According to r²SCAN, MgInGa6 [P4/mmm] has an electrons per atom (filled shells, Ga 4p) of 2.0 and a band centre from the Fermi level (filled shells, Ga 4p) of -4.00 eV.